First-principles data

RhPt2 [No. 71] | r2SCAN+rVV10 | mean density of states in a window of roughly ±0.2 eV centred on EF: 1.796 states/eV per atom | average Fermi velocity: 3.750 10⁵ m/s
Mg2CoZn2Cd [No. 12] | PET-OMat-S (machine-learned potential) (remark: without LO-TO splitting) | highest-frequency Γ mode without LO–TO splitting: 277 1/cm
AlB4P3As2 [No. 160], P = 1.5 GPa | GFN1-xTB (tight binding) | V/N: 14.0 A^3/atom
Ti2ZnGe3 [No. 38], +2% isotropic strain within the (100) plane | DFT-LDA | mean density of states in a window of roughly ±0.2 eV centred on EF: 0.520 states/eV per atom
ZrAuIn [No. 186] | HSE06 hybrid DFT (remark: doubtful: it includes the strain energy of another functional's geometry) | ΔEf: -0.52 eV atom⁻¹
La4AlGa3 [Cm], +2% biaxial strain in the (001) plane | r2SCAN meta-GGA | V/N: 29.1 A^3/atom
HgZn3S4 [No. 8] | MACE-MPA-0 (machine-learned potential) | V/N: 21.8 A^3/atom
Ba2ZnO2Cl2 [No. 12] | DFT (PBEsol) | average ε∞: 3.607 | n_avg (long-wavelength limit, mean over directions): 1.899